DFT results

According to MACE-MPA-0 (machine-learned potential), Ba₂SiMnS₆ (space group P-3m1, no. 164) has a mean atomic volume of 22.6 Å³ per atom. At the LDA level, an isolated sheet of ScSbSeSTe (remark: doubtful) shows a CBM depth below vacuum of 4.98 eV. According to LDA, ordered Ga₀.₅Al₀.₅N (space group P3m1, no. 156) (ordered, space group P3m1, 33% unlike pairs) (remark: doubtful: it includes the strain energy of another functional's geometry) has a relative energy vs. the P3m1 ordering with 17% heteroatomic pairs of 0.890 meV atom⁻¹. At the MACE-MPA-0 (machine-learned potential) level, HfGeO₄ (space group P-42₁m, no. 113) shows a lowest optical-branch frequency at the BZ center (negative for an imaginary mode) of 104.6 cm⁻¹. At the optB88-vdW level, TaW₂MoN₄ (space group P-3m1, no. 164) shows a density of states N(E) averaged over approximately E_F ± 0.2 eV of 0.430 states/eV per atom. At the GW (G₀W₀@PBE) level, GaAl₂Sb₃ (space group P3m1, no. 156) shows a theoretical bandgap of 1.03 eV. At the PBEsol+D3(BJ) level, ordered In₀.₅Ga₀.₅S (space group R3m, no. 160) shows an incompressibility of 41 GPa. At the r2SCAN level, Rb₂KInF₆ (space group Fm-3m, no. 225) (biaxial ε_∥ = +1.2%, (001) plane) shows a m_e* of 0.56 mₑ. At the PBE+U level, Ba₂MoCrO₆ (space group I4/mmm, no. 139) shows a mean atomic volume of 13.3 Å³ per atom. At the rev-vdW-DF2 level, an isolated sheet of Hf₂ZrS₆ shows an E_vac − E_VBM of 6.56 eV. According to PBE, ordered Cd₀.₅Zn₀.₅Te (space group R3m, no. 160) (+1% uniaxial deformation along [11-20]) has a theoretical bandgap of 0.59 eV. At the PW91 level, LiHoSe₂ (space group R-3m, no. 166) shows a net spin moment of 1.00 Bohr magnetons per atom. According to revPBE, Zn₆S₅Se (space group P-4m2, no. 115) has a theoretical bandgap of 2.10 eV. At the PBE level, Ga₄PAsSb₂ (space group P1, no. 1) (+0.75% uniaxial deformation along [100]) shows a mean atomic volume of 26.1 Å³ per atom. At the SevenNet-0 (machine-learned potential) level, In₂GeSiO₇ (space group Cm, no. 8) (+1.6% biaxial strain in (100), no Poisson relaxation) shows an energy relative to the unstrained structure of 5.903 meV atom⁻¹ and a ⟨σ_∥⟩ (tension positive) of 4.446 GPa. According to r2SCAN, Sc₃InAl₂N₆ (space group C2, no. 5) (-3% strain along the [001] axis, no transverse cell relaxation) has a theoretical E_g (direct) of 2.121 eV.